DFT results

crystal & system & functional & remark & result \\
\hline
clean Cu(100) & ordered monolayer of the alkyne C6H10 (R-C≡CH → RCC* + ½ H2, R = butyl), 3.94 molecules per nm², 1 per cell & optB88-vdW on rev-vdW-DF2 geometries & this kind of calculation missed its lab check; such changes were mostly too negative; noisy by about 0.05 eV & ΔΦ -1.53 eV \\
pristine m-HfO$_2$(-111) & ordered monolayer of the sulfonic acid C4H10O3S (R-SO3H → RSO3* + H*, R = butyl, H* on a surface anion), 4.58 molecules per nm², 2 per cell & optB88-vdW on rev-vdW-DF2 geometries & this kind of calculation missed its lab check; such changes were mostly too negative & coating-induced vacuum level shift without band bending -1.12 eV \\
pristine TiN(100) & ordered monolayer of the phosphonic acid C11H25O3P (R-PO(OH)2 → RPO3H* + ½ H2, R = undecyl), 4.48 molecules per nm², 2 per cell & optB88-vdW on rev-vdW-DF2 geometries & this kind of calculation missed its lab check; such changes were mostly too negative; noisy by about 0.05 eV & ΔΦ 0.42 eV \\
clean Ta(110) & ordered monolayer of the thiol C8H18S (R-SH → RS* + ½ H2, R = octyl), 5.21 molecules per nm², 2 per cell & optB88-vdW on rev-vdW-DF2 geometries & this kind of calculation missed its lab check; such changes were mostly too negative; noisy by about 0.05 eV & ΔΦ -2.55 eV \\
clean W(110) & ordered monolayer of the phosphonic acid C2H7O3P (R-PO(OH)2 → RPO3H* + ½ H2, R = ethyl), 3.54 molecules per nm², 1 per cell & rev-vdW-DF2 & this kind of calculation missed its lab check; such changes were mostly too negative & ΔΦ -2.09 eV \\
bare Au(111) & ordered monolayer of the thiol C12H26S (R-SH → RS* + ½ H2, R = dodecyl), 5.49 molecules per nm², 2 per cell & optB88-vdW on rev-vdW-DF2 geometries & this kind of calculation missed its lab check; without the metal adatoms that real thiolates bind; such changes were mostly too negative; noisy by about 0.05 eV; without the herringbone reconstruction & ΔΦ -1.08 eV \\
low-cristobalite SiO$_2$(101) with single (non-geminal) silanols at an areal density of 4.9 nm⁻² & ordered monolayer of the silanetriol C6H3F5O3Si (O-H* + R-Si(OH)3 → O-Si(OH)2R* + H2O, R = pentafluorophenyl), 2.45 molecules per nm², 1 per cell & BEEF-vdW on rev-vdW-DF2 geometries & this kind of calculation missed its lab check; such changes were mostly too negative; the silanes aren't cross-linked & coating-induced vacuum level shift without band bending 0.62 eV \\
clean Mo(110) & ordered monolayer of the alkyne C10H18 (R-C≡CH → RCC* + ½ H2, R = octyl), 3.58 molecules per nm², 1 per cell & rev-vdW-DF2 & this kind of calculation missed its lab check; such changes were mostly too negative & ΔΦ -0.88 eV \\
bare Cu2O(111) & ordered monolayer of the sulfonic acid C18H38O3S (R-SO3H → RSO3* + H*, R = octadecyl, H* on a surface anion), 4.84 molecules per nm², 3 per cell & optB88-vdW on rev-vdW-DF2 geometries & this kind of calculation missed its lab check; such changes were mostly too negative; a non-stoichiometric surface may be more stable; not every molecule is bonded to the surface; protons moved, so the layer isn't quite the equation's product; includes a rearrangement of the surface & coating-induced vacuum level shift without band bending -1.44 eV \\
Si(111):H (1 H per topmost Si) & ordered monolayer of the alkene C4H8 (Si-H* + R-CH=CH2 → Si-CH2CH2R*, R = ethyl), 5.21 molecules per nm², 2 per cell & r²SCAN+rVV10 on rev-vdW-DF2 geometries & this kind of calculation missed its lab check; such changes were mostly too negative & coating-induced vacuum level shift without band bending -0.90 eV \\
clean α-Al$_2$O$_3$(0001) surface & ordered monolayer of the thiol C6H6S (R-SH → RS* + H*, R = phenyl, H* on a surface anion), 5.11 molecules per nm², 2 per cell & BEEF-vdW on rev-vdW-DF2 geometries & this kind of calculation missed its lab check; such changes were mostly too negative & coating-induced vacuum level shift without band bending 0.64 eV \\
bare monoclinic ZrO2(-111) & ordered monolayer of the sulfonic acid C12H26O3S (R-SO3H → RSO3* + H*, R = dodecyl, H* on a surface anion), 2.25 molecules per nm², 1 per cell & r²SCAN+rVV10 on rev-vdW-DF2 geometries & this kind of calculation missed its lab check; such changes were mostly too negative & coating-induced vacuum level shift without band bending -1.06 eV \\
bare anatase TiO$_2$(101) slab & ordered monolayer of the thiol C4H10S (R-SH → RS* + H*, R = butyl, H* on a surface anion), 3.45 molecules per nm², 2 per cell & BEEF-vdW on rev-vdW-DF2 geometries & this kind of calculation missed its lab check; such changes were mostly too negative; protons moved, so the layer isn't quite the equation's product & coating-induced vacuum level shift without band bending -1.13 eV \\
clean Ru(0001) & ordered monolayer of the amine C12H27N (R-NH2 → RNH2*, R = dodecyl), 3.97 molecules per nm², 1 per cell & rev-vdW-DF2 & this kind of calculation missed its lab check; such changes were mostly too negative & ΔΦ -2.68 eV \\
pristine m-WO$_3$(001) & ordered monolayer of the thiol C12H23F3S (R-SH → RS* + H*, R = 12,12,12-trifluorododecyl, H* on a surface anion), 3.69 molecules per nm², 2 per cell & BEEF-vdW on rev-vdW-DF2 geometries & this kind of calculation missed its lab check; such changes were mostly too negative; protons moved, so the layer isn't quite the equation's product & coating-induced vacuum level shift without band bending 0.17 eV \\
clean Co(0001) & ordered monolayer of the thiol C11H24S (R-SH → RS* + ½ H2, R = undecyl), 5.44 molecules per nm², 2 per cell & rev-vdW-DF2 & this kind of calculation missed its lab check; such changes were mostly too negative & ΔΦ -1.73 eV \\